Calculated properties

Q: What does RPBE on r2SCAN geometries give for Au migration by the vacancy mechanism in ZrC (space group Fm-3m) (on Zr's site, paired with a vacancy of Zr) (remark: not checked against measurements)?
A: The vacancy–solute binding energy, positive for attraction is 3.47 eV.

Q: What does LAK on r2SCAN geometries give for F-43m CdTe containing 9.0×10²⁰ cm⁻³ of P_Te defects (6.25% of Te sites) (ordered doping with neutral centers, lattice parameters constrained to undoped r2SCAN+rVV10 values, excluding spin-orbit coupling) (remark: not checked against measurements)?
A: The height of the valence-band maximum (VBM) above the Fermi energy is 0.182 eV and the depth of EF below the CB edge is 1.545 eV.

Q: What does HSE06-D3(BJ)//r2SCAN+rVV10 give for the reaction CCl4(g) → CCl3* + Cl* (dissociative adsorption; CCl3 goes to the As atom and Cl to the Ga atom) at two bonded surface atoms (bare Ga and bare As) on adsorbate-free GaAs(111)A in its (2×2) phase (A = 1.66 nm² per surface cell) (remark: not checked against measurements)?
A: The adsorption energy before reaction (negative if bound) is -0.52 eV and the reaction energy from separated reactants to product is -0.86 eV.

Q: What does CCSD(T)//ωB97X-D3(BJ) give for the gas-phase ligand exchange GaF3 + SiH2I2 → GaF2I + SiH2FI (remark: not checked against measurements; its basis overbinds saddles with such heavy atoms, so the barrier is probably too low)?
A: The ΔH‡ (298 K, singlet path, vs. separated reactants) is -40.2 kJ mol⁻¹.

Q: What does ωB97X-D3(BJ) give for the reactant complex (RC) for the insertion reaction WCl5 + GeH2 → W(GeH2Cl)Cl4 in the gas phase (doublet spin state)?
A: The interatomic distance R(W-Cl) for the bond cleaved during the reaction is 2.46 Å, the W-Cl Mayer bond order (bond broken by the reaction) is 0.61, the r(W–Ge) for the bond made in the reaction is 3.15 Å, the MBO of the W–Ge bond that forms in the reaction is 0.23, the r(Ge–Cl) for the bond made in the reaction is 2.36 Å and the MBO of the Ge–Cl bond that forms in the reaction is 0.60.

Task: estimate the r²SCAN result for TiAl (space group No. 123) (L1_0 structure, uniaxial compression along [110], other stresses relaxed).
Answer: Young's modulus E in the linear elastic regime 169 GPa

Q: What does HSE give for the N–H complex (N(O)–H(i)) in cubic Y2O3 (space group No. 206) (charge -1, spin 1/2, about C1 symmetry, nucleus: Y with 6 O at 2.27 to 2.35 Å, 3.76 Å from the atom with the most spin) (remark: hardly checked against measurements for such a metal; this charge is never the stable one; the orbital term is left out, and may be large; the isotropic part lacks core polarization)?
A: The ⁸⁹Y principal hyperfine coupling constant (smallest in magnitude) is -30.5 MHz, the ⁸⁹Y HFC principal value (middle in magnitude) is -30.5 MHz and the largest-magnitude principal component of A(⁸⁹Y) is -35.1 MHz.

Task: estimate the rev-vdW-DF2//r2SCAN+rVV10 result for the reaction CoCl2(PMe3)* + 2 H* (on O) → Co vacancy holding 2 H + CoCl2(PMe3)(g) at a top Co atom (originally bonded to 5 O) on clean CoO(100) slab (surface area of 1.42 nm² per cell) (remark: not checked against measurements; a structure isn't fully relaxed; another spin state is close in energy; includes a rearrangement of the surface; its electronic state is in doubt).
Answer: energy change on desorption of the etch product 2.96 eV

Q: What does r2SCAN+rVV10//rev-vdW-DF2 give for the elementary step AlH(CH3)2* → Al(CH3)2* + H* on CoAl(110) (Al/Co termination, Cl precoverage 6.6 nm⁻²) (in-plane cell area 0.91 nm²) (remark: this method puts whole depositions too far uphill; the slab's lower magnetic state isn't used)?
A: The energy change of the surface reaction, each species adsorbed on its own is -0.34 eV.

Q: What does r2SCAN on r2SCAN+rVV10 geometries give for intact adsorbed TaF5 on bare Pnma-NiSi(010) (shortest cell edge along b) (adsorbate coverage of 0.89 per nm²) (remark: the thin slab distorts; the surface is metastable, as it has a lower form; partly dissociated, with a bond stretched by over 18%; at best metastable, as a reacted form is lower)?
A: The electron work function (EWF) with adsorbate is 5.20 eV.

Q: What does HISS give for the Ga_Al defect near the Al2O3/In0.5Ga0.5As(001) interface with cation termination (6.0 Å into the amorphous Al2O3 from interface 2, the lower cation-terminated (001) face of In0.5Ga0.5As against Al2O3, at a site bonded to 5 O, Fermi level at the VBM of In0.5Ga0.5As, against α-Ga and fcc Al) (remark: one site in one model; a hybrid's energy for a metal is a doubtful reference; not checked against measurements)?
A: The formation energy, charge state 0 is 3.08 eV.

Task: estimate the LAK on r2SCAN geometries result for an O atom (of a hydroxyl; neighbours Ga at 1.86 Å (which has 5 O), In at 2.26 Å (6 O); H at 0.982 Å; 0.98 Å from the defect) at interstitial H (charge +1; as a hydroxyl; nearest metals Ga at 2.3 Å, Ga at 2.5 Å, Ga at 2.7 Å, In at 2.9 Å and In at 3.1 Å) in amorphous In-Ga oxide (In:Ga = 1:5) (remark: such values missed their lab check; a learned potential made the glass).
Answer: ¹⁷O quadrupole coupling C_Q (eQV_zz/h) -5.33 MHz and quadrupolar asymmetry parameter ηQ 0.76

Task: estimate the RPBE on r2SCAN geometries result for an In dopant on a C site (InC) in Ta2C (space group No. 164) (rich limits from the elemental reference phases or the onset of spontaneous vacancy formation, neglecting secondary compound phases) (remark: not checked against measurements).
Answer: dissolution energy of In from bulk In (Ta-rich) 7.70 eV and dissolution energy of In from bulk In (C-rich) 9.69 eV

Task: estimate the HSE06 on r2SCAN geometries result for an O atom (bonded to 3 In and 1 Zn; 3.41 Å from the defect) at interstitial H (charge +1; as a hydroxyl; nearest metals Zn at 2.3 Å, Zn at 2.6 Å, In at 2.7 Å, Ga at 2.7 Å and Zn at 2.7 Å) in amorphous InGaZnO4 (cooled at 270 K/ps) (remark: such values missed their lab check; a learned potential made the glass).
Answer: ¹⁷O quadrupole coupling C_Q (eQV_zz/h) -1.81 MHz

Q: What does r2SCAN+rVV10 give for a C atom (in C11H10Co2O5; bonded to 2 C and 2 Co) of the adsorbed product of the step CCTBA → CO* + C11H10Co2O5* (CCTBA dissociates at its Co-C bond) on bare Cu(111) (coverage 1.14 per nm²) (remark: the product may have lower forms)?
A: The shortest C–C bond is 1.33 Å, the maximum C–C bond length is 1.51 Å, the smallest bond length d(C–Co) is 1.93 Å, the largest bond length d(C–Co) is 2.16 Å and the height h above the top non-H atom of the adsorbate-free slab is 3.6 Å.

Q: What does r2SCAN ΔSCF on r2SCAN+rVV10 geometries give for an F atom (bonded to Mo, and to La of the surface; accepting 2 H bonds from O) of intact adsorbed MoF6 on La2O3(0001) (hexagonal, hydroxylated, 10.0 OH/nm²) (adsorbate coverage of 0.83 per nm²) (remark: not checked against measurements; one of several forms of this termination; the surface is metastable, as it has a lower form; a bond of the surface opens)?
A: The initial-state component of the F 1s binding energy shift with respect to F bound to Mo in gaseous MoF6 is -3.69 eV.